formula; symmetry; case; method; remark; result
M-type LuTaO4; C2/c; Zn substituting for Ta, 1 in 4; HSE06; doubtful: it includes the strain energy of another functional's geometry; substitution energy 11.94 eV
MnFe₂Ni; #166; -; PBEsol; doubtful; magnetic moment 0.62 Bohr magnetons per atom